At the r2SCAN+rVV10//rev-vdW-DF2 level, CH₂CHCH₂ loss from Ir(CH₂CHCH₂)₃* to give Ir(CH₂CHCH₂)₂* and CH₂CHCH₂* on Ir(111) with a pre-existing adlayer of 1.9 CH₂CHCH₂ per nm² (slab cell with a surface area of 1.61 nm²) (remark: the same calculation in rev-vdW-DF2 missed its lab check on clean surfaces' barriers; it binds differently on the clean surface; the clean surface's value is doubtful) shows a TS energy shift, covered minus clean surface, gas-referenced of 0.94 eV.